{"compound": "PtW₈", "space_group": "I4/mmm, No. 139", "method": "EAM (force field)", "stiffness matrix element C44 [GPa]": 142.8, "Poisson's ratio (Voigt–Reuss–Hill average)": 0.292, "aggregate compressional wave velocity VP [km/s]": 4.927, "transverse elastic wave velocity in the polycrystal [km/s]": 2.670, "Debye temperature ΘD from the average sound velocity [K]": 352.1}
{"compound": "Ru2Co3PtAl6", "space_group": "P4/mmm", "method": "PET-OMat-S (machine-learned potential)", "stiffness matrix element C44 [GPa]": 111.0, "Poisson's ratio (Voigt–Reuss–Hill average)": 0.288, "aggregate compressional wave velocity VP [km/s]": 6.102, "transverse elastic wave velocity in the polycrystal [km/s]": 3.332, "Debye temperature ΘD from the average sound velocity [K]": 472.5}
{"compound": "InAl₂Fe₉", "space_group": "P-3m1, No. 164", "method": "MACE-MPA-0 (machine-learned potential)", "stiffness matrix element C44 [GPa]": 37.73, "Poisson's ratio (Voigt–Reuss–Hill average)": 0.368, "aggregate compressional wave velocity VP [km/s]": 5.144, "transverse elastic wave velocity in the polycrystal [km/s]": 2.350, "Debye temperature ΘD from the average sound velocity [K]": 338.6}
{"compound": "NiFeZr₄", "space_group": "I422, No. 97", "method": "EAM (force field)", "remark": "doubtful: it relaxed to a cell whose proportions differ from the given one's by over 8%", "stiffness matrix element C44 [GPa]": 53.54, "Poisson's ratio (Voigt–Reuss–Hill average)": 0.365}
{"compound": "PdMn₅", "space_group": "P-3m1, No. 164", "method": "PET-OMat-S (machine-learned potential)", "stiffness matrix element C44 [GPa]": 70.46, "Poisson's ratio (Voigt–Reuss–Hill average)": 0.234, "aggregate compressional wave velocity VP [km/s]": 5.119, "transverse elastic wave velocity in the polycrystal [km/s]": 3.015, "Debye temperature ΘD from the average sound velocity [K]": 435.2}
{"compound": "Al3PAsSb", "space_group": "P3m1", "method": "PET-OMat-S (machine-learned potential)", "stiffness matrix element C44 [GPa]": 31.06, "Poisson's ratio (Voigt–Reuss–Hill average)": 0.267, "empirical-model Hv [GPa]": 5.174, "aggregate compressional wave velocity VP [km/s]": 5.579, "transverse elastic wave velocity in the polycrystal [km/s]": 3.147, "Debye temperature ΘD from the average sound velocity [K]": 357.9}
{"compound": "V2Fe", "space_group": "P-3m1", "method": "PET-OMat-S (machine-learned potential)", "stiffness matrix element C44 [GPa]": 106.4, "Poisson's ratio (Voigt–Reuss–Hill average)": 0.311, "aggregate compressional wave velocity VP [km/s]": 6.587, "transverse elastic wave velocity in the polycrystal [km/s]": 3.453, "Debye temperature ΘD from the average sound velocity [K]": 500.0}
{"compound": "TiTaC", "space_group": "R3m, No. 160", "method": "SevenNet-l3i5 (machine-learned potential)", "stiffness matrix element C44 [GPa]": 56.91, "Poisson's ratio (Voigt–Reuss–Hill average)": 0.329, "aggregate compressional wave velocity VP [km/s]": 5.054, "transverse elastic wave velocity in the polycrystal [km/s]": 2.550, "Debye temperature ΘD from the average sound velocity [K]": 356.0}